DFT results

Gd2Ti2O5S2 (I4/mmm) by r2SCAN meta-GGA => largest atomic moment 6.91 μB, magnetisation 0.00 T, lead of parallel spins over the best other order -2 meV per magnetic atom
In2Se3 (R3m) by r2SCAN+rVV10 => density 5.68 g/cm³, cohesive energy 3.36 eV/atom [experimental value: In2Se3 (orthorhombic): density 5.67 g/cm³; In2Se3 (phase not stated): cohesive energy 3.05 eV per atom (heats of formation)]